First-principles data

1. (211) Ti6C2N surface (P4_2/mnm, no. 136): DFT-r2SCAN surface formation energy 2.8 J/m^2